First-principles data

## amorphous phase of MgSiO$_3$, reaction Mg-O + H2O → Mg-OH + H-O of one molecule with one Mg-O bond, at one 3.04 Å bond picked as typical, with the attacked Mg bonded to 5 O, and the leaving O to 2 Si at angles of 77° and 149° to the bond, at the transition state
r2SCAN+rVV10 results
remark: a learned potential made the glass; other bonds change too; the attacked bond doesn't fully break
Bader charge of the attacked Mg: 1.70 e
Bader charge of the leaving O: -1.51 e
Bader charge of the molecule's O: -1.40 e
Bader charge of the transferred H: 0.66 e